DFT results

According to HSE06 hybrid DFT, N interstitial near the SiO2/Si3N4 interface (site in a-SiO2 at 1.7 Å from interface no. 1, coordinated by 3 Si in the +1 state and by 2 Si in the -3 state) (remark: one site in one model; includes a wider rearrangement of the stack; the defect moves or rebonds away from this site; not converged with the cell's size; its depth differs with its charge; this method missed its lab check) has a (0/-1) charge transition level above the VBM of amorphous Si3N4 of 1.01 eV, a trap depth below the conduction band of amorphous Si3N4, 0/-1 transition of 3.43 eV, a (0/-1) charge transition level above the VBM of amorphous SiO2 of 3.42 eV, a trap depth below the conduction band of amorphous SiO2, 0/-1 transition of 4.05 eV, a (-1/-3) charge transition level above the VBM of amorphous Si3N4 of 1.81 eV and a trap depth below the conduction band of amorphous Si3N4, -1/-3 transition of 2.63 eV.